S_Te in orthorhombic Cd2HgSe2Te (space group Imm2) (1 in 5) was studied in rev-vdW-DF2 (remark: doubtful: it includes the strain energy of another functional's geometry), where its substitution energy equals -0.52 eV.

Within r²SCAN, Pd_Au in rhombohedral Ni-Au-Sn compound Ni2AuSn4 (space group R-3m) (1 in 4) is found to have a substitution energy of -0.61 eV.

The (110) surface of tetragonal Ga-Sn-Bi compound GaSnBi (space group I4mm) (12.2 Å film) was studied in PBEsol+D3(BJ), where its work function equals 4.08 eV.

Within LC-ωPBE, tetragonal Sr2ScSbO6 (space group I4/m) is found to have a computed widest gap near the Fermi level of 11.33 eV and a computed gap between filled and empty levels of 11.33 eV.

Within HSE06, monoclinic MgHgZn2Se2S2 (space group Cm) is found to have a bulk modulus of 59 GPa.

Within r²SCAN, tetragonal Pt-Co-Ni compound Pt12CoNi2 (space group I4/m) is found to have a volume of 14.6 Å³ per atom.

Within optPBE-vdW, a (010)-oriented slab of Ru-Ir-Co compound RuIrCo3 (about 7 Å thick (on the ordered crystal's own axes)) is found to have a density of states within about 0.2 eV of the Fermi level of 1.586 states/eV per atom, a spin polarisation near the Fermi level of -18.26 % and a largest spin moment on one atom of 1.390 μB.

The (100) surface of SrPtAgGa2 (space group P4/nmm) (8.8 Å film) was studied in r²SCAN+SOC, where its work function equals 3.66 eV.